crystal & space group & case & functional & remark & result \\
\hline
tantalum carbide (TaC) & Fm-3m, #225 & unsupported Ø 0.42 nm nanowire with [110] axial orientation, made, 4 atoms per repeat, as Ta2C2 & PBEsol on rescaled r2SCAN geometries & - & largest atomic moment, m$_{max}$ 0.45 Bohr magnetons; lowest site magnetic moment (largest moment taken as positive) -0.04 Bohr magnetons; sum of local magnetic moments per 4-atom cell 0.82 Bohr magnetons \\
hexagonal germanium dioxide & - & H-F pair (H$_{i}$–F$_{O}$), charge +1, spin 1/2, about C1 symmetry, nucleus: H with 1 O at 0.99 Å, part of the defect, 2.47 Å from the atom with the most spin & PBEsol on HSE06 geometries & this charge is never the stable one & isotropic component of the ¹H hyperfine tensor 10.1 MHz; ¹H anisotropic hyperfine constant b (A∥ = a + 2b) 4.04 MHz; Voronoi atomic spin population ρ 0.011 electrons \\
a-InZnO (In:Zn = 1:2) & - & Zn atom (bonded to 4 O; 3.51 Å from the defect) at an O vacancy with two H 4.1 and 4.2 Å away (charge 0; as two H on metals; the missing O was bonded to 4 In; the metals nearest to the vacant site are In at 2.3 Å, In at 2.6 Å, In at 2.6 Å, In at 2.8 Å and Zn at 3.0 Å) & r²SCAN & such values missed their lab check; a learned potential made the glass & zinc-67 quadrupolar coupling C_Q 32.3 MHz; EFG asymmetry parameter η 0.58 \\
scission of the Si–Si bond in the Si native oxide model cluster SiH(OSiH$_3$)$_2$-SiH$_3$ by aqueous OH⁻ & - & 3 further explicit waters, etchant at 1 mol/L, associative path & PBE0-D3(BJ)/SMD//B3LYP-D4 & this method missed its lab check & log₁₀(k$_{TST}$/s⁻¹) per bond (25 °C, [etchant] = 1 M) 5.8 \\
clean Si(100)-p(2×2) surface with asymmetric dimers & - & N atom (in C8H21N2Si; bonded to H, C and Si, and to Si of the surface) of reacted SiH2(NHtBu)2 (split into C8H21N2Si (on Si) and H (on Si)), coverage 0.42 per nm² & PBEsol ΔSCF on r2SCAN+rVV10 geometries & not checked against measurements; other products may be lower & core-level N 1s binding-energy shift (relative to N bonded to H, C and Si in gaseous SiH2(NHtBu)2) 1.02 eV \\
gallium nitride (GaN) & - & Li-Al pair (Li$_{Ga}$–Al$_{Ga}$), charge -1, spin 1/2, about C1 symmetry, nucleus: Al with 4 N at 1.83 to 1.92 Å, part of the defect, 3.87 Å from the atom with the most spin & r2SCAN on HSE06 geometries & - & e²qQ/h of ²⁷Al -6.02 MHz; Voronoi atomic spin population ρ -0.001 electrons \\
N substituting for O near the a-Al$_2$O$_3$/a-InGaZn$_4$O$_7$ interface & - & 6.4 Å into the amorphous InGaZn4O7 from interface 1, at a site bonded to 1 Ga + 1 In + 2 Zn & HISS & one site in one model; a nearby site is lower; a lower state of another sort isn't counted; includes a wider rearrangement of the stack; not converged with the cell's size; the same calculation in HSE06 missed its lab check & Hubbard U of the defect level, U_eff, with q = +4 as the middle charge state -0.31 eV \\
TiO$_2$:La,Li (rutile, 1 La_Ti + 1 Li_i in 16 f.u.) & - & lowest arrangement found, stress-free, space group P1, the ideal rutile cell's axes a ≤ b, single domain at 0 K and fixed strain & PBEsol & the same calculation in r2SCAN+rVV10 missed its lab check; the rutile cell is partly reconstructed; the rutile cell can't hold a distortion that may lower it; a very soft mode makes the permittivity uncertain along one axis; the cell is polar, so this may be a frozen ferroelectric's response; undoped rutile TiO2 comes out much too soft & smallest principal static dielectric constant ε$_s$,min 97.7; second-largest eigenvalue of the total (electronic + ionic) dielectric tensor 151; largest principal zero-frequency dielectric constant 550 \\
nickel disilicide (NiSi$_2$) & Fm-3m, #225 & Cu diffusing interstitially & PBEsol on r2SCAN geometries & not checked against measurements & E$_m$ (3D) 1.27 eV; transition-state solution energy of Cu, highest saddle, vs. elemental bulk Cu 3.33 eV \\
α-quartz silica & P3$_2$21, #154 & P-Mg pair (P$_{Si}$–Mg$_{Si}$), net spin 0 μB at charge +1 and 1 μB at charge 0, in a metastable form at charge 0 & DD-r2SCAN + one-dimensional multiphonon theory with HSE06 coupling & it has rearranged away from the named sites; a lower electronic state was found; one vibration describes it poorly; such values missed their lab check badly, and real capture can be far faster & direct multiphonon-emission cross section for valence-band hole capture at 300 K, q = 0 2.3e-24 cm² \\
niobium carbide (NbC) & Fm-3m, #225 & Sb interstitial defect & PBEsol on r2SCAN geometries & not checked against measurements; the ideal crystal is unstable in this method; it pushes an atom of C off its site & E$_{sol}$(Sb) vs. bulk Sb 11.10 eV \\
a free-standing (111) film of 6 cation layers cut from monoclinic (P21/c) HfO2 & - & bare, doped with 1 La for Hf and 1 interstitial H per 49 Å² cell, dopants in the outermost cation layer & r2SCAN on r2SCAN+rVV10 geometries & the same calculation in r2SCAN+rVV10 missed its lab check & E$_{seg}$(La) relative to mid-slab sites (negative if the segregated site is preferred) -2.929 eV per La \\
third transition state in the aqueous cleavage of the Si-N bond of Si(NH2)2-NH in the ring Si(NH2)2NH(SiH2NH) (a cluster model of silicon nitride) by water (helped by H3PO4) & - & 3 further explicit waters, etchant at 1 mol/L, associative path; at this point: H transfer & ωB97M-V/SMD//B3LYP-D4 & - & Si-N Wiberg bond order (bond to the leaving group) 0.60; intrinsic atomic orbital partial charge on the central silicon atom 1.73 e; intrinsic atomic orbital (IAO) charge of the departing nitrogen -1.17 e \\
bare monoclinic HfO2(-111) & - & C atom (bonded to 3 H and Al; C-Al 1.99 Å) of intact adsorbed AlMe3, coverage 0.76 per nm² & r2SCAN on r2SCAN+rVV10 geometries & - & Bader atomic charge q(C) in the electronic ground state -0.64 e; final-state Bader charge of C, including the core-hole charge -1.32 e; screening electrons gained by the adsorbate with the core hole (Bader count, which overstates charge transfer) 0.12 \\
Zr(C2H4)CpCl2 adsorbed on Al-terminated D023-ZrAl3(110) & - & - & rev-vdW-DF2 & this method missed its lab check & ΔE$_{form}$ (ref. Zr(s), CH$_4$(g), HCl(g), H$_2$(g)) 1.80 eV \\
amorphous phase of In-Ga-Zn-O with 2:1:2 cation stoichiometry & - & O atom (neighbours Zn at 1.96 Å (which has 4 O), Ga at 2.04 Å (5 O), In at 2.11 Å (6 O), Zn at 2.24 Å (5 O); 3.94 Å from the defect) at an O vacancy holding two H (charge 0; as two H on metals; the missing O was bonded to 2 In and 1 Zn; nearest metals Zn at 2.0 Å, In at 2.1 Å, Zn at 2.9 Å, In at 3.1 Å and Zn at 3.4 Å) & HSE06 on r2SCAN geometries & such values missed their lab check; a learned potential made the glass; includes a lasting rearrangement of the glass & ¹⁷O QCC (C_Q) 3.25 MHz; EFG asymmetry parameter η 0.67 \\